First-principles data

crystal	system	method	vibrational wavenumber of S in the frozen host (lowest of its three modes) [1/cm]	median of the three sulfur vibration frequencies in the rigid-lattice approximation [1/cm]	highest of the three S normal-mode frequencies in a rigid host [1/cm]
subsurface interstitial S under the Nb(110) surface	1.6 S atoms/nm², most stable site 2.15 to 4.3 Å deep	rev-vdW-DF2	373	373	509